First-principles data

a-SiO2 with a surface OH coverage of 4.1 per nm², reaction O-H* + Si(nPr)(OMe)3 → O-Si(nPr)(OMe)2* + MeOH (Si(nPr)(OMe)3 = trimethoxy(propyl)silane), lateral cell area 1.45 nm², under 10 Pa of gas by transition-state theory on optB88-vdW//r²SCAN+rVV10 (remark: r2SCAN+rVV10 missed its lab check on sticking probabilities; one patch of a glass that a learned potential made; the slab has a lower form) -> Arrhenius activation energy of the reaction from the adsorbed state at 250 °C 1.38 eV, log10 of the first-order rate constant for reaction of the adsorbed species, in s⁻¹, at 250 °C -1.3, log10 of the back-reaction rate constant in s⁻¹ at 250 °C 0.9, log10 of the reactive sticking coefficient at 250 °C -6.5